Calculated properties

## OH-terminated amorphous SiO2 (4.1 OH nm⁻²), band of the antisymmetric C-H stretch of CH3 bonded to Si (4 modes per cell) at the reacting site after the step O-H* + SiMe3(OMe) → O-SiMe2(OMe)* + CH4, 1.5 nm² supercell
r2SCAN+rVV10 results
remark: not checked against measurements; one small patch, and a learned potential made the glass; the product may have lower forms
infrared intensity (per cell, field normal to the surface): 4.4 km/mol